TiNbN2 [P3m1], (11-20) surface, 9.6 Å film
functional: PBE
electronic DOS in a window of about ±0.2 eV centered on the Fermi energy: 0.544 states/eV per atom

(101̄0)-oriented hcp Ru surface [P6₃/mmc], 14.0 Å thick film
functional: r2SCAN
electronic DOS in a window of about ±0.2 eV centered on the Fermi energy: 1.203 states/eV per atom